Simulation summary

In at the Σ13 (510)[001] symmetric tilt grain boundary in fcc Cu, one solute atom per 0.98 nm² | DFT (PBEsol) (remark: only its sign in r2SCAN was checked against measurements) | Rice-Wang change in the work of separation per solute atom (negative if embrittling) (solute at its most stable site on either fracture surface) -0.10 eV
c-silicon, Fe interstitial next to a substitutional B atom, +1 charge state, slightly distorted from C3v to Cs | HSE06 at r2SCAN's lattice | mean distance from B to 4 Si neighbours (for the defect's B, 64-site cell, one k-point) 2.148 Å
silicon dioxide (SiO2) (P41212, #92), α-cristobalite, shear on (010) along [100], other stresses relaxed | r2SCAN meta-GGA (remark: past the first instability in r2SCAN) | strain normal to the plane (at 56% shear strain) -13.8 %
bare Al(111), surface Al atom (bonded to 8 Al, and to O of the adsorbate; level with the adsorbate-free surface's top heavy atom; one of 2 alike) beside reacted dicobalt hexacarbonyl tert-butylacetylene (rearranged), coverage 0.91 per nm² | PBEsol ΔSCF on r2SCAN+rVV10 geometries (remark: its lab check passed, but had no case like this; other products may be lower) | core-level Al 2p3/2 binding energy (from the Fermi level, calibrated to one measured line) 73.10 eV | core-level Al 2p3/2 binding-energy shift (relative to the substrate's own line) 0.46 eV
K atom inserted into amorphous Ta75Si25, initial guess: largest voids, structure relaxed, mean across sites | PBEsol on r2SCAN geometries (remark: the same calculation in r2SCAN missed its lab check; a learned potential made the glass; single hops understate the barrier to diffusion) | barrier of the easiest single hop 1.57 eV | solution energy at the easiest hop's saddle (against bulk K) 7.67 eV
Mg substitutionals on Si sites at the (113) TB in C54 TiSi2, 1.4 nm⁻² solute, setting a < b < c | PBEsol + Landauer transport (remark: the same calculation in r2SCAN missed its lab check on pure metals' clean boundaries; may not be converged) | specific resistance added to the clean boundary's 0.15 fΩ m² | specific resistance 1.81 fΩ m² | mean electron reflection probability 52.0 % | Landauer conductance per area 0.2878 ×10¹⁵ S/m²
amorphous In-Zn oxide (In:Zn = 5:1), Zn atom (bonded to 4 O at 1.94 to 2.04 Å), defect-free, quenched sample 5 | r2SCAN with semicore states (remark: such values missed their lab check; a learned potential made the glass; the sign means little, as η is near 1) | quadrupole coupling C_Q of ⁶⁷Zn -15.6 MHz
Ta(110) with its terrace covered by 7.3 F per nm², etch step *TaF3 + *F → TaF4(g) (the Ta is an adatom, and takes F from the terrace), periodic surface cell, 1.23 nm² in area | rev-vdW-DF2//r2SCAN+rVV10 (remark: not checked against measurements; its electronic state is in doubt; the open-shell product is less sure) | reaction energy (to the separated products) 2.30 eV
the gas-phase protolysis WBr2F3 + HF → WBrF4 + HBr | PW6B95-D3(BJ)//ωB97X-D3(BJ) (remark: the same calculation in ωB97M-V missed its lab check on transition metals' reaction enthalpies; strong spin-orbit coupling is left out) | reaction enthalpy at 298 K -3.0 kJ/mol
loss of one H atom from adsorbed CH3CH(CH3)OH to the Co(0001) surface, leaving CH3CH(CH3)O* and H* | harmonic transition-state theory on optB88-vdW//rev-vdW-DF2 (remark: the same calculation in rev-vdW-DF2 missed its lab check on barriers) | log10 of the forward rate constant in s⁻¹ (200 °C) 6.4 | log10 of the forward rate constant in s⁻¹ (300 °C) 7.6 | log10 of the forward rate constant in s⁻¹ (400 °C) 8.4 | log10 of the backward rate constant in s⁻¹ (300 °C, per site at unit coverages) -0.1 | log10 of the reaction probability per collision from the gas (300 °C) -2.5
Ir(acac)(CO)2* = Ir(CO)2* + acac* on Ir(111) (Al precoverage 11.2 nm⁻²), 1.61 nm² cell, acac: acetylacetonate | harmonic transition-state theory on r2SCAN+rVV10//rev-vdW-DF2 (remark: the same calculation in rev-vdW-DF2 missed its lab check on clean surfaces' barriers; the surface itself rearranges; a bond is so stretched that an adsorbate may be little more than its pieces; the layer rearranges into a higher form than its reference, and a lower one may exist; it may split as it lands; the search may have missed a lower arrangement of the layer; no saddle was found on the path; may be too fast, as any rise to the separated fragments isn't counted) | log10 of the forward rate constant in s⁻¹ (200 °C) 11.9 | log10 of the forward rate constant in s⁻¹ (300 °C) 12.3 | log10 of the forward rate constant in s⁻¹ (400 °C) 12.5
InAl3As4 (P-43m, #215), Ru-for-Al substitution, alloy with an ordered atomic arrangement | r2SCAN with HSE06 band edges | highest stable charge 1 e
alpha-aluminum oxide, Tc-for-Al substitution, charge 0, spin 1, about C1 symmetry, nucleus: Al with 6 O at 1.85 to 1.96 Å, 2.84 Å from the atom with the most spin | r2SCAN on HSE06 geometries | quadrupole coupling eQVzz/h of ²⁷Al -1.77 MHz | net spin on the atom (in its Voronoi cell) 0.002 electrons
c-indium(III) oxide, Zn-for-In substitution next to a N-for-O substitution, charge +1, spin 1/2, on the In site with 6 O at a mean 2.19 Å, about C1 symmetry, nucleus: O with 4 In at 2.14 to 2.24 Å, 2.73 Å from the atom with the most spin | HSE06 hybrid DFT | principal ¹⁷O hyperfine value (smallest in size) -9.86 MHz | principal ¹⁷O hyperfine value (middle in size) -10.4 MHz | principal ¹⁷O hyperfine value (largest in size) -28.2 MHz | core-polarization part of the isotropic ¹⁷O hyperfine coupling 4.55 MHz
MgZn3Se4 (P-43m), interstitial B, an ordered alloy | HSE06 hybrid DFT | distance from the B atom to its nearest neighbour, Se (charge +3) 1.97 Å | distance from the B atom to its nearest neighbour, Zn (charge +1) 1.97 Å | distance from the B atom to its nearest neighbour, Se (charge 0) 1.87 Å | distance from the B atom to its nearest neighbour, Se (charge -1) 1.94 Å
amorphous In-Ga-Zn oxide (In:Ga:Zn = 4:2:3), In atom (neighbours O at 2.07, 2.12, 2.19, 2.26 and 2.37 Å; H at 2.06 Å; nearest metal Ga at 3.16 Å; 2.06 Å from the defect) at an O vacancy with one H 2.8 Å away (charge 0; as H on metal; the missing O was bonded to 2 In and 1 Ga; the metals nearest to the vacant site are Ga at 1.8 Å, Ga at 2.3 Å, In at 2.4 Å, Zn at 2.5 Å and In at 2.9 Å) | HSE06 on r2SCAN geometries (remark: a learned potential made the glass; it may ionize in a larger cell; this form is never the stable one in HSE06) | net s spin on the atom (in its PAW sphere) 0.005 electrons | net p spin on the atom (in its PAW sphere) 0.007 electrons | net d spin on the atom (in its PAW sphere) 0.005 electrons
amorphous In-Zn oxide (In:Zn = 1:2), O atom (neighbours Zn at 1.99 Å (which has 4 O), In at 2.09 Å (6 O), In at 2.11 Å (5 O), In at 2.43 Å (6 O)), defect-free, quenched sample 7 | HSE06 ΔSCF on r2SCAN geometries (remark: not checked against measurements; a learned potential made the glass) | core-level O 1s binding-energy shift (relative to its element's mean in the defect-free film) -0.17 eV
(2×2) reconstruction of clean GaAs(111)B, neutral Te atom on As's site, slab model with a 1.66 nm² lateral cell | r2SCAN+rVV10 (remark: the dopant has lost some of that site's bonds) | mean length of the Te atom's bonds to the host (in the top atomic layer (a site that bears an adatom)) 2.67 Å
Si2H6 adsorbed on Ru/Si-terminated CsCl-type RuSi(110) precovered with 3.1 PF3 per nm², slab area 0.97 × 10⁻¹⁴ cm² per cell | r2SCAN+rVV10//rev-vdW-DF2 (remark: the same calculation in rev-vdW-DF2 missed its lab check on clean surfaces; an adsorbate has partly split; it may split as it lands) | adsorption energy (negative if bound) -2.56 eV | change in adsorption energy from the clean surface (positive if weaker) 0.58 eV
amorphous Ga-Zn oxide (Ga:Zn = 1:1), Ga atom (neighbours O at 1.79, 1.85, 1.86 and 1.94 Å; nearest metal Zn at 3.01 Å), defect-free, quenched sample 6 | r2SCAN meta-GGA (remark: not checked against measurements; a learned potential made the glass) | initial-state Ga 1s binding-energy shift (relative to its element's mean in the defect-free film) -0.05 eV
hydroxylated m-HfO2(001) slab with 7.6 bridge-bonded OH per nm² of surface, C atom (bonded to 3 H and N; one of 2 alike) of intact adsorbed HNMe2, surface concentration Γ = 0.95 nm⁻² | HSE06 ΔSCF on r2SCAN+rVV10 geometries (remark: its lab check passed, but had no case like this) | core-level C 1s binding energy (from the vacuum level of the adsorbate-free surface, calibrated to one measured line) 290.65 eV
amorphous InZnO_x (In/Zn = 1/5), O atom (neighbours Zn at 1.98 Å (which has 4 O), Zn at 2.05 Å (4 O), Zn at 2.05 Å (4 O), In at 2.22 Å (5 O); 2.46 Å from the defect) at an O vacancy (charge +2; the missing O was bonded to 1 In and 3 Zn; nearest metals Zn at 2.2 Å, In at 2.3 Å, Zn at 2.3 Å, Zn at 2.5 Å and Zn at 3.3 Å) | r2SCAN with half a core hole (remark: such values missed their lab check; a learned potential made the glass) | shift of the onset of the O K-edge absorption (relative to the same atom without the defect) -0.46 eV | shift of the centroid of the O K-edge absorption (relative to the same atom without the defect) -0.34 eV
Pd 4-atom cluster supported on TiN(111) with a complete F layer occupying the next layer of N sites | r2SCAN+rVV10 (remark: an idealized termination; this method missed its lab check; reactions weren't searched for, so a lower one may exist) | energy of a form that breaks surface bonds, relative to the lowest intact form -0.73 eV
amorphous Ga2O3 (a-Ga2O3), O atom (bonded to 3 Ga; 2.09 Å from the defect) at an O vacancy (charge +2; the missing O was bonded to 3 Ga; nearest metals Ga at 1.4 Å, Ga at 2.0 Å, Ga at 2.3 Å, Ga at 2.7 Å and Ga at 3.3 Å) | r2SCAN meta-GGA (remark: not checked against measurements; a learned potential made the glass; without the cell's charged background, about 0.2 eV higher per unit of positive charge; with the core hole its sign may differ) | initial-state O 1s binding-energy shift (relative to its element's mean in the defect-free film) -0.13 eV | initial-state O 1s binding-energy shift (relative to the same atom without the defect) 0.67 eV